{"compound": "otherwise Cl-covered Si(001)-2×1", "system": "reaction PH2C(CH3)3(g) → PHC(CH3)3* + H* (dissociative adsorption) at the two atoms of one dimer (bare Si and bare Si), 2.36 nm² cell", "method": "transition-state theory on RPBE//r2SCAN+rVV10", "remark": "r2SCAN+rVV10 missed its lab check on barriers", "log10 k (s⁻¹) for barrier crossing from the adsorbed state, 400 °C": 7.5, "log10 k (s⁻¹) for barrier crossing from the adsorbed state, 600 °C": 8.7, "log10 k (s⁻¹) for barrier crossing from the adsorbed state, 800 °C": 9.6, "log10 k (s⁻¹) for barrier crossing from the adsorbed state, 1000 °C": 10.1}
{"compound": "α-cristobalite SiO2(101) surface with 4.9 single silanols/nm²", "system": "etch step (*O)2HfF2 + HF(g) + H2O(g) → (*O)HfF3 + *OH + H2O(g) (HF breaking the Hf-O back bond, with H2O as the proton's relay; once the site has reacted with 1 HF; Hf in place of the reacting Si atom; the site also has a dative bond to *OH), 1.63 nm² cell", "method": "transition-state theory on r2SCAN+rVV10", "remark": "this method missed its lab check on barriers; a lower path may exist; the products lie above the transition state; the saddle may be that of another motion", "log10 of the rate constant of crossing the barrier in s⁻¹ (from an intermediate, 25 °C)": 3.3, "log10 of the rate constant of crossing the barrier in s⁻¹ (from an intermediate, 250 °C)": 7.6, "log10 of the rate constant of crossing the barrier in s⁻¹ (from an intermediate, 600 °C)": 10.0}
{"compound": "clean 2×1 surface of pseudomorphic Si0.5Ge0.5(001) with the Si in-plane lattice parameter (in-plane strain −2.0%)", "system": "reaction BH3(g) → BH2* + H* (dissociative adsorption) at the two atoms of one dimer (bare Ge and bare Ge), 2.36 nm² cell", "method": "transition-state theory on HSE06-D3(BJ)//r2SCAN+rVV10", "remark": "r2SCAN+rVV10 missed its lab check on barriers; one random arrangement of the alloy", "log10 k (s⁻¹) for barrier crossing from the adsorbed state, 400 °C": 12.2}